Computed values

When Au1 Pd2 Tl1 (No. 139) is calculated with r2SCAN, the mean atomic volume is 17.3 Å3/atom.
When C4 O5 Ti1 (No. 75) is calculated with r²SCAN+rVV10, the net spin moment is 0.00 μB/atom.